Simulation summary

r²SCAN predicts that YInS2 in R-3m has a heat of formation of -1.6 eV per atom.

r²SCAN gives MgZn3Se2Te2 in Cmm2 (remark: doubtful) a k at 589 nm of 0.192.

HSE predicts that SnAu2SbBi2 in Cm (P = 3 GPa) (remark: doubtful: it relaxed to a cell whose proportions differ from the given one's by over 8%) has a near-Fermi-level density of states (DOS, window half-width ≈ 0.2 eV) of 0.293 states/eV per atom.

SevenNet-l3i5 (machine-learned potential) gives TlCuO2 in P6_3/mmc (under biaxial strain of +3% in the (0001) plane) a V/N of 17 Å3/atom.

rVV10 predicts that ZrTi2SnS8 in P3m1 has a heat of formation of -1.2 eV per atom.

r²SCAN gives WTi2IrO8 in Cmm2 (-0.75% uniaxial strain along [001]) a length of lattice vector a of 6.641 angstrom, a unit-cell edge length b of 6.678 angstrom, a c lattice constant of 5.844 angstrom, a mass density of 7.686 g/cc, a mean nearest-neighbour distance of 1.942 angstrom and a shortest Ti–X distance (X in the first shell) of 1.884 angstrom.

SOGGA11 gives tellurium trioxide in P-42_1c a threshold energy for strong absorption (10 per micrometer) of 1.979 eV, a reflectivity R(λ = 589 nm) of 20.06 %, an optical constant n at 589 nm of 2.500, a k at 589 nm of 0.509, an optical constant n at 193 nm of 2.164 and a k at 193 nm of 0.668.

BEEF-vdW gives Co2GaGe in Fm-3m (at the lattice parameters of Co2AlGe) a Debye temperature from elastic constants of 374.6 K.

WC gives SmIr3B in Pm-3m (under biaxial strain of +1.5% in the (001) plane) a net magnetization of 1.0 μ_B/atom.

PET-MAD-S 1.6+D3(BJ) (machine-learned potential) predicts that CaSrP2Te3Se3 in P1 has a V/N of 30 Å3/atom.

r²SCAN gives IrPd2Ge4 in P-1 (uniaxial strain ε = -1% along [001]) a maximum distance from Ge to its first-shell neighbors of 2.650 angstrom and a mean transverse strain ε_trans of 0.469 %.

HSE gives KCdPS4 in I-4 (remark: doubtful) a harmonic average of the effective mass of holes over crystal directions of 3.348 mₑ.

r2SCAN+rVV10 predicts that perovskite-type LaRh3B has a bulk modulus B0 of 184 GPa.

PET-OMat-S (machine-learned potential) predicts that PtZn2Ge in P6_3/mmc (under biaxial strain of -3% in the (0001) plane) has an E_strain of 26.66 meV per atom and a half-trace of the in-plane stress tensor (compression negative) of -9.360 GPa.

LDA predicts that MnFe3PdNi5 in Pmm2 (remark: doubtful: it includes the strain energy of another functional's geometry) has a heat of formation of 0.0 eV per atom.

LDA predicts that Rb2AlGaS4 in C2 has a heat of formation of -1.2 eV per atom.